Computed values

compound	system	functional	remark	quadrupole coupling C_Q of ¹⁷O [MHz]
low-density amorphous InGaZnO4 (5.24 g/cm³)	O atom (bonded to 1 In and 2 Ga; 3.42 Å from the defect) at an O vacancy holding two H (charge 0; as two H on metals; the missing O was bonded to 2 Ga and 1 Zn; nearest metals Zn at 1.7 Å, Ga at 2.0 Å, Ga at 2.7 Å, Zn at 2.8 Å and Zn at 3.5 Å)	HSE06 on r2SCAN geometries	such values missed their lab check; a learned potential made the glass; includes a lasting rearrangement of the glass	5.99